Compound  Symmetry  Case  Method  Remark  Result  experiment
ATO-type SiO2 at 370 K and 4 bar  -  Xe alone  VASP (PBE-TS)  -  guest diffusion barrier 0.697 RT; base-10 logarithm of the Henry's law coefficient in mmol/g/bar 1.22  -
Ge₃Re₄Se₆  Imm2  -  r2SCAN+rVV10  -  density 9.40 g cm⁻³; cohesion energy 4.84 eV atom⁻¹  -
TlSe-type TlInSe₂  -  -  r2SCAN+rVV10  -  formation energy per atom -0.67 eV atom⁻¹  -
3R-MoS₂  R3m  -  r2SCAN+rVV10  -  density 4.91 g cm⁻³; decomposition energy (negative if stable) -259 meV atom⁻¹; cohesion energy 5.04 eV atom⁻¹  density 5.0098 g/cm³ (3R, single crystal); MoS2 (molybdenite-2H, P63/mmc): cohesive energy 1488.1 kJ/mol (298 K, enthalpy of atomisation from thermochemical data)
Th2ZrRh3Sn3  Amm2  -  PBEsol  -  theoretical band gap 0.00 eV  -
Hf-Ta compound HfTa  Pm3̄m  (211)-oriented surface  PBE  -  vacuum work function 3.79 eV  -
CuGaO₂–CuAlO₂ alloy (25% CuAlO₂) doped with Mg to 10^20.46 cm⁻³, grown at 440 °C, anion share 0.65, copper share 1 and a hydrogen partial pressure of 10^−2 bar, with a post-growth anneal at 440 °C  -  -  Ours   (r2SCAN)  hydrogen from H2 or its compound with the anion, whichever gives it the lower chemical potential; an upper limit  log10 of the compensating charge density in e/cm³ 12  -
TiN on nitride planes Al·Al·Al·Al·Al·Al·Al·Al·Al on GaN at −2.4% strain, In in channel plane 3  -  -  PBEsol  planes in order from the GaN  n_s 18.3 10¹²/cm²; ⟨Φ_B⟩ 1.94 eV; smallest out-of-plane buckling of a nitride atomic layer 0.60 angstrom; 2D electron gas depth 5.76 angstrom; energy splitting between quantized subbands 1.18 eV  -